formula	symmetry	case	functional	remark	result
sinoite (Si2N2O)	-	phosphorus–phosphorus defect pair (P_Si–P_Si), charge state -2, C1 symmetry	HSE06 at r2SCAN's lattice	-	length of the shortest P–N bond at the defect center 1.527 Å
α-quartz SiO2	P3221, trigonal	nitrogen–hafnium defect pair (N_O–Hf_Si), charge +2, spin 1/2, about C1 symmetry, nucleus: N with 1 O at 1.32 Å, 1 Si at 1.80 Å and 1 Hf at 2.15 Å, part of the defect and with the most spin	r2SCAN on HSE06 geometries	-	e²Qq/h (¹⁴N) -5.56 MHz; spin density integrated over the atom's Voronoi cell 0.602 electrons
m-ZrO2	-	niobium–fluorine defect pair (Nb_Zr–F_O), charge +1, spin 1/2, on the O site with 3 Zr at a mean 2.09 Å, about C1 symmetry, nucleus: Zr with 7 O at 2.05 to 2.31 Å, 3.5 Å from the atom with the most spin	r2SCAN on HSE06 geometries	-	spin density integrated over the atom's Voronoi cell 0.005 electrons
the reaction cyclo[CCCH2CHCHCHCHCH]* → cyclo[CCCH2CCHCHCHCH]* + H* on Al/Cu-terminated θ-CuAl2(101)	-	-	rev-vdW-DF2	not checked against measurements	reaction energy E_rxn, non-interacting separate adsorbates 0.86 eV
gaseous PtMe2(PMe3)	-	name: dimethyl(trimethylphosphine)platinum	r2SCAN-D4//ωB97X-D3(BJ)	not checked against measurements	vertical ionization potential 7.55 eV; adiabatic ionization potential 6.88 eV; vertical EA 0.23 eV; adiabatic electron affinity (AEA) 0.45 eV; E(neutral) − E(anion) at the anion's equilibrium geometry 0.69 eV
wurtzite ZnO	P63mc	K on Zn's site, charge -1, no free-carrier scattering, 1e20 defects/cm³, averaged over directions	r2SCAN + T-matrix and Boltzmann transport	this method missed its lab check on dopants that give free carriers; the defect's scattering is probably a little low	LTC at 300 K with a 20 nm boundary MFP 9.08 W/m·K; LTC at 300 K with a 100 nm boundary MFP 15.6 W/m·K; LTC at 300 K with a 1000 nm boundary MFP 22.7 W/m·K
perovskite SrZrO3 supercell of 8 formula units with 1 Zr replaced by Ga and 1 H added interstitially	-	zero-stress geometry in P1, lowest-energy atomic arrangement found, axes chosen so that apc ≤ bpc ≤ cpc	r2SCAN+rVV10	not checked against measurements; the cell is polar, so this may be a frozen ferroelectric's response; includes local shifts around the defects	formal-charge ionic polarization 1.1 μC/cm²
Cu on the Al site at the coincidence interface between RuAl(110) and O-terminated α-quartz SiO2(0001)	-	site of lowest segregation energy, one solute atom per 1.26 nm², near-coincidence match of 10:6 surface cells, in-plane rotation 0°, misfit accommodated by straining SiO2 1.1% and -1%	r2SCAN	an idealized interface, with no sites tried inside the SiO2; the partner has distorted; may not be fully relaxed; the host has moments that may be an artifact; the interface was relaxed in a higher electronic state	smallest Cu-O spacing around the Cu solute 1.99 Å; smallest Cu-Al spacing around the Cu solute 2.46 Å; smallest Cu-Ru spacing around the Cu solute 2.46 Å; q_Bader of the Cu solute 0.06 e; volume of the Voronoi polyhedron around the Cu solute 17.1 Å³
TiN(111) with the next N layer sites fully taken by O and one third of the O capped with H	-	band of the O-H stretch of hydrogen-bonded OH bonded to three Ti (the higher in wavenumber of 2 such; one mode per cell) at the reacting site after the step O-H* + MoO2Cl2 → O-MoO2Cl* + HCl, in-plane cell area of 0.9 nm²	rev-vdW-DF2	an idealized termination; the product may have lower forms	average length of the stretching bonds 0.989 Å
the reaction Ir(cyclo[CCH2CH2CHCHCH2CH2CH])(Cp)* → Ir(Cp)* + cyclo[CCH2CH2CHCHCH2CH2CH]* on Ir(211)	-	-	harmonic transition-state theory on r2SCAN+rVV10//rev-vdW-DF2	the same calculation in rev-vdW-DF2 missed its lab check on barriers; the barrier may be far too high, as the path may not begin at the reactant's lowest pose	log10(k1/s⁻¹), forward step, T = 200 °C 5.2; log10(k1/s⁻¹), forward step, T = 300 °C 6.6; log10(k1/s⁻¹), forward step, T = 400 °C 7.7; log10 of the backward rate constant in site⁻¹ s⁻¹ at 300 °C and unit coverages -2.3
amorphous In-Ga-Zn-O (In:Ga:Zn = 2:1:1)	-	O atom (neighbours Ga at 1.85 Å (which has 4 O), Zn at 1.91 Å (4 O), In at 2.23 Å (5 O), In at 2.24 Å (6 O); 3.13 Å from the defect) at an O vacancy (charge +2; the missing O was bonded to 1 In and 2 Ga; nearest metals Ga at 1.7 Å, Ga at 2.2 Å, In at 2.3 Å, Zn at 3.1 Å and In at 3.3 Å), 1 eV broadening applied, energy calibrant: measured ZnO peak	r2SCAN with half a core hole	such values missed their lab check; a learned potential made the glass; includes a lasting rearrangement of the glass	rising-edge energy at 0.25 Mb in the O K-edge absorption spectrum 532.08 eV; intensity-weighted mean energy of the O K-edge absorption (528–548 eV) 539.18 eV; 1st peak energy in O K-XANES (of 6 peaks) 534.2 eV; O K-edge photoabsorption peak location (no. 2 of 6) 536.1 eV; position of the 3rd of 6 oxygen K-edge X-ray absorption peaks 538.1 eV; location of the 4th of 6 maxima in the O K-edge absorption cross-section 541.9 eV
non-crystalline In-Ga oxide of metal composition In:Ga = 3:1	-	O atom (bonded to 4 In; 3.59 Å from the defect) at an O vacancy (charge +2; the missing O was bonded to 3 In and 1 Ga; nearest metals Ga at 2.0 Å, In at 2.3 Å, In at 2.7 Å, In at 2.8 Å and In at 3.1 Å)	HSE06 on r2SCAN geometries	such values missed their lab check; a learned potential made the glass	electric quadrupole coupling constant C_Q of the O-17 nucleus 2.21 MHz
HF2⁻-mediated Ti–O bond scission in the TiO2 model cluster Ti(OH)3-OTi(OH)3 in water	-	pathway with the entering group first bound to the metal, at 1 M etchant with 2 more explicit waters	r2SCAN-D4/SMD//B3LYP-D4	this method missed its lab check; the change with temperature is unreliable; the metal has fewer neighbors than in many solids, so may react far more easily than its film; the metal may hold too few waters; ωB97M-V's barriers on metals are below measured ones; forms with a further bridge, which can be much lower, were left out	decadic logarithm of the Eyring–Polanyi rate per bond in s⁻¹ at 80 °C with etchant at 1 mol dm⁻³ 6.9
TaP	I41md, tetragonal	freestanding NW (wire axis ∥ [100], D = 2.05 nm), 70 atoms per unit cell, composition Ta35P35	r2SCAN	partly reconstructed from the ideal cut; magnetic here, unlike the bulk, perhaps spuriously; another spin state competes	highest atom-resolved magnetic moment 0.44 μB; minimum atomic magnetic moment m_min (negative when opposite to the largest moment) -0.35 μB; sum of local magnetic moments per 70-atom cell 0.74 μB
aqueous cleavage of the Ti-N bond of Ti(NH2)3-NHTi(NH2)3 (a cluster model of a nitrogen-rich nitride of Ti) by HO2⁻ (keeping its O-O bond)	-	pathway with the entering group first bound to the metal, at 1 M etchant with 3 more explicit waters	ωB97M-V/C-PCM//B3LYP-D4	this method missed its lab check; the change with temperature is unreliable; the metal has fewer neighbors than in many solids, so may react far more easily than its film; the metal may hold too few waters; ωB97M-V's barriers on metals are below measured ones; forms with a further bridge, which can be much lower, were left out	decadic logarithm of the Eyring–Polanyi rate per bond in s⁻¹ at 80 °C with etchant at 1 mol dm⁻³ 7.7
a 3-atom Co cluster on hydroxylated monoclinic HfO2(-111), with 2.3 terminal OH and 2.3 bridging OH per nm²	-	lowest form found, unreacted with the surface	r2SCAN+rVV10	this method missed its lab check; rests on an intact structure that is metastable against reacting with the surface	binding energy per atom relative to isolated adatoms (positive = bound) 0.78 eV; ΔE for detaching one adatom to infinite separation on the surface 1.18 eV; average binding energy per atom of the supported cluster, free-atom reference (positive = bound) 2.89 eV